Calculated properties

## Ca2FeIr5B2 (P4/mbm)
r2SCAN meta-GGA results
maximum local magnetic moment: 3.38 Bohr magnetons
volume magnetization μ_0M: 0.32 T
unsigned degree of spin polarisation at E_F: 16 %
min(E_non-FM) − E_FM: 9.8 meV per magnetic atom